formula & symmetry & method & result \\
\hline
TlLi$_2$PS$_4$ & I-42m & r2SCAN & ⟨V$_{Bader}$⟩(Li) 4.1 Å3; ⟨V$_{Bader}$⟩(Tl) 28.6 Å3; ⟨V$_{Bader}$⟩(P) 10.3 Å3; ⟨V$_{Bader}$⟩(S) 31.7 Å3 \\
InRbCsBr$_3$ & Cmmm & r2SCAN+rVV10 & ⟨V$_{Bader}$⟩(Cs) 37.9 Å3; ⟨V$_{Bader}$⟩(Rb) 28.9 Å3; ⟨V$_{Bader}$⟩(In) 31.3 Å3; ⟨V$_{Bader}$⟩(Br) 41.5 Å3 \\
AgSeF$_6$ & P312 & r2SCAN & ⟨V$_{Bader}$⟩(Ag) 18.0 Å3; ⟨V$_{Bader}$⟩(Se) 8.1 Å3; ⟨V$_{Bader}$⟩(F) 15.0 Å3 \\
Zn$_5$Rh$_6$Mo & Cmmm & r2SCAN & ⟨V$_{Bader}$⟩(Mo) 12.6 Å3; ⟨V$_{Bader}$⟩(Rh) 16.2 Å3; ⟨V$_{Bader}$⟩(Zn) 10.6 Å3 \\
BiInMg$_2$ & P4/mmm & r2SCAN+rVV10 & ⟨V$_{Bader}$⟩(Mg) 8.8 Å3; ⟨V$_{Bader}$⟩(In) 37.0 Å3; ⟨V$_{Bader}$⟩(Bi) 43.9 Å3 \\
GaC$_3$H$_7$S$_2$ & P-1 & r2SCAN+rVV10 & ⟨V$_{Bader}$⟩(Ga) 13.3 Å3; ⟨V$_{Bader}$⟩(C) 10.3 Å3; ⟨V$_{Bader}$⟩(H) 6.2 Å3; ⟨V$_{Bader}$⟩(S) 28.2 Å3 \\
Al$_2$ZnLa$_3$ & P4/mmm & r2SCAN & ⟨V$_{Bader}$⟩(La) 25.5 Å3; ⟨V$_{Bader}$⟩(Zn) 26.8 Å3; ⟨V$_{Bader}$⟩(Al) 30.2 Å3 \\
ordered SrIn$_{0.5}$Ga$_{0.5}$ & P2$_1$/m & r2SCAN & ⟨V$_{Bader}$⟩(Sr) 23.4 Å3; ⟨V$_{Bader}$⟩(In) 45.8 Å3; ⟨V$_{Bader}$⟩(Ga) 40.9 Å3 \\
vacancy-ordered double perovskite potassium hexachlorotitanate & - & r2SCAN+rVV10 & ⟨V$_{Bader}$⟩(K) 21.2 Å3; ⟨V$_{Bader}$⟩(Ti) 8.1 Å3; ⟨V$_{Bader}$⟩(Cl) 29.4 Å3 \\
Au$_3$RhBa$_7$ & Cm & r2SCAN & ⟨V$_{Bader}$⟩(Ba) 36.7 Å3; ⟨V$_{Bader}$⟩(Rh) 41.5 Å3; ⟨V$_{Bader}$⟩(Au) 48.2 Å3 \\
FeNbB & P-62m & r2SCAN & ⟨V$_{Bader}$⟩(Nb) 12.1 Å3; ⟨V$_{Bader}$⟩(Fe) 10.9 Å3; ⟨V$_{Bader}$⟩(B) 10.4 Å3 \\
AgLaCaGe & F-43m & r2SCAN & ⟨V$_{Bader}$⟩(Ca) 14.7 Å3; ⟨V$_{Bader}$⟩(La) 24.0 Å3; ⟨V$_{Bader}$⟩(Ag) 29.6 Å3; ⟨V$_{Bader}$⟩(Ge) 34.4 Å3 \\
Ga$_2$Mg & Pbam & r2SCAN & ⟨V$_{Bader}$⟩(Mg) 6.8 Å3; ⟨V$_{Bader}$⟩(Ga) 24.3 Å3 \\
ordered Y$_3$PtSe$_{1.5}$S$_{0.5}$ & C2/m & r2SCAN & ⟨V$_{Bader}$⟩(Y) 15.6 Å3; ⟨V$_{Bader}$⟩(Pt) 35.0 Å3; ⟨V$_{Bader}$⟩(Se) 32.7 Å3; ⟨V$_{Bader}$⟩(S) 28.5 Å3 \\
HoRh3C & Pm-3m & r2SCAN & ⟨V$_{Bader}$⟩(Ho) 13.9 Å3; ⟨V$_{Bader}$⟩(Rh) 16.4 Å3; ⟨V$_{Bader}$⟩(C) 7.6 Å3 \\
PaBa$_2$Na$_3$S$_6$ & C2/m & r2SCAN+rVV10 & ⟨V$_{Bader}$⟩(Na) 10.2 Å3; ⟨V$_{Bader}$⟩(Ba) 26.8 Å3; ⟨V$_{Bader}$⟩(Pa) 18.8 Å3; ⟨V$_{Bader}$⟩(S) 36.0 Å3 \\